Simulation summary

At the rVV10 level, ZrSn2S6 [C2/m] shows a ΔH_f of -0.9 eV/atom. According to r2SCAN, α-TiCu4 has a resistivity ρ at 300 K of 20 micro-ohm cm. According to r2SCAN, Cs3AuI2 [Immm, #71] has an average volume per atom of 56 Å³/atom. At the WC level, LaIrAl [P-62m, #189] (remark: doubtful: it includes the strain energy of another functional's geometry) shows a ΔH_f of -0.8 eV/atom. At the HSE06 level, La3MnN [P4/mmm, #123] shows a calculated electronic band gap of 0.0 eV. At the r2SCAN level, Ti7MnGe4 [C2/m, #12] (+1.6% (001) biaxial strain) shows a density of states within about 0.4 eV of the Fermi energy of 0.711 states/eV per atom, a total energy per atom referenced to zero strain of 8.471 meV/atom and an avg. in-plane stress (+ = tension) of 5.231 GPa. According to r2SCAN, Sc3ZnAl3Ge2 [P-62m, #189] has a ΔH_f of -0.6 eV/atom. At the GW (G₀W₀@r²SCAN) level, Ca2AuAs [R3m, #160] (using the Ba2AuAs cell parameters) shows a calculated electronic band gap of 1.7 eV. According to HSE06, B2 CoZr [Pm-3m] (remark: not the ground state) has a net magnetization of 0.5 μB per atom. According to AM05, ZnCdSn3O8 [Cm, #8] (remark: doubtful) has a hole effective mass (harmonic mean over directions) of 2.169 m0. At the PBEsol level, CaLa3Pd2Zn4 [C2, #5] shows a longitudinal wave velocity of the polycrystalline aggregate of 3.809 km s⁻¹, a polycrystalline shear wave velocity of 1.962 km s⁻¹ and an elastic-constant Debye temperature T_D of 233.9 K. According to HSE06, Fr2Ga2P2O [C2/m] (on the lattice of Fr2Ga2As2O) has a calculated electronic band gap of 1.6 eV.